Calculated properties

Q: What does r2SCAN+U give for B₂CrO₆Zn (R-3, #148)?
A: The per-atom electron population of the occupied Zn(3d) states is 9.9, the mean energy of the filled zinc 3d states measured from the valence band edge is -4.26 eV, the per-atom electron population of the occupied Cr(3d) states is 3.9, the mean energy of the filled chromium 3d states measured from the valence band edge is -3.08 eV, the per-atom electron population of the occupied B(2p) states is 1.0 and the mean energy of the filled boron 2p states measured from the valence band edge is -5.23 eV.

Q: What does r2SCAN+U give for Co₃Li₄NiO₁₆P₄ (Pm, #6)?
A: The per-atom electron population of the occupied Ni(3d) states is 8.2, the mean energy of the filled nickel 3d states measured from the valence band edge is -3.09 eV, the per-atom electron population of the occupied Co(3d) states is 7.2, the mean energy of the filled cobalt 3d states measured from the valence band edge is -2.59 eV, the per-atom electron population of the occupied P(3p) states is 1.1 and the mean energy of the filled phosphorus 3p states measured from the valence band edge is -6.17 eV.